## YGa(BO3)2 (C2)
r2SCAN+rVV10 results
magnetic moment per atom: 0.00 μ_B/atom

## TlCaCd₄O(OH)₆F₅ (Pm)
r2SCAN+rVV10 results
cohesive energy Ec: 3.77 eV/atom

## YCo₃Si (I-4m2)
r2SCAN meta-GGA results
formation energy: -0.31 eV/atom

## Zn₂GaMoO₅ (P3m1)
DFT (HSE06) results
bandgap of the HSE06 calculation used as input to G0W0: 1.29 eV

## BaAc₃Mn₄O₁₂ (I4/mmm)
r2SCAN meta-GGA results
magnetic moment per atom: 0.75 μ_B/atom

## CuMnO₂ (C2/c)
r2SCAN+U results
formation energy: -1.50 eV/atom

## TiNi9Si2 (P4/mmm)
r2SCAN meta-GGA results
density ρ: 8.16 g/cm³
signed distance to the hull of all other phases (positive above): 6 meV per atom
cohesive energy Ec: 5.10 eV/atom
N(EF): 0.40 per eV per atom

## Ni₂CrS₄ (Imma), (011) surface plane
r2SCAN meta-GGA results
E_vac − EF: 5.73 eV

## Li₂HfO₃ (C2/c)
r2SCAN meta-GGA results
magnetic moment per atom: 0.00 μ_B/atom

## TaOI₂Br (C2/m), (10-1) surface plane
r2SCAN+rVV10 results
specific surface energy: 0.15 J/m2

## TaBeB (P-62m)
r2SCAN meta-GGA results
magnetic moment per atom: 0.00 μ_B/atom

## Ca₃C₃Te (Cmcm)
r2SCAN+rVV10 results
density ρ: 2.99 g/cm³
cohesive energy Ec: 5.25 eV/atom

## Th2Mn3Al (R-3m), (10-14) surface
r2SCAN meta-GGA results
specific surface energy: 1.47 J/m2

## SnGe₅Si (P2₁)
r2SCAN meta-GGA results
density ρ: 5.07 g/cm³
signed distance to the hull of all other phases (positive above): 44 meV per atom
cohesive energy Ec: 3.86 eV/atom

## MnAlSn (Cmcm)
r2SCAN meta-GGA results
density ρ: 6.14 g/cm³
signed distance to the hull of all other phases (positive above): 185 meV per atom
cohesive energy Ec: 3.39 eV/atom
N(EF): 0.45 per eV per atom

## Tl5Si2 (P-3m1), no spin
r2SCAN meta-GGA results
density ρ: 9.14 g/cm³
cohesive energy Ec: 2.78 eV/atom
N(EF): 0.391 per eV per atom